WC predicts that Ca3MgSe4 [Pm-3m, no. 221] has a cell volume per atom of 24.2 Å³/atom.

PET-OMat-S (machine-learned potential) gives Be2Cu [Fd-3m, no. 227] a cell volume per atom of 8.9 Å³/atom.

DFT (PBEsol) predicts that Ti2Pt2GeSi [P-4m2, no. 115] ((001)-plane biaxial strain: +2.4%) has a cell volume per atom of 17.2 Å³/atom.

r2SCAN+D3(BJ) gives VS2 [R3m, no. 160] a cell volume per atom of 17.4 Å³/atom.